Calculated properties

With MP2 (Psi4, basis: jun-cc-pV(Q+d)Z), we obtain for the insertion of Ga(CH3) into H3Si-SiH3 a S–T splitting of the inserting fragment of 221.19 kJ/mol.
With CCSD(T) (PySCF, basis: cc-pV(T+d)Z), we obtain for the insertion of SiH2 into the H3Si–SiH3 bond a S–T splitting of the inserting fragment of 85.62 kJ/mol.
With MP2 (PySCF, basis: jun-cc-pV(Q+d)Z), we obtain for the insertion of GaF into the H3Si–SiH3 bond a S–T splitting of the inserting fragment of 394.34 kJ/mol.
Calculations on the insertion of As(NH2) into the H3Si–SiH3 bond with CCSD(T) (PySCF, basis: cc-pV(T+d)Z) yield a S–T splitting of the inserting fragment of -25.57 kJ/mol.
With CCSD(T) (PySCF, basis: cc-pV(T+d)Z), we obtain for the insertion of Al(PH2) into the H3C–SiH3 bond a S–T splitting of the inserting fragment of 175.84 kJ/mol.
Calculations on the insertion of CF2 into H3Si-SiH3 with ωB97M-V (Psi4) yield a S–T splitting of the inserting fragment of 250.71 kJ/mol.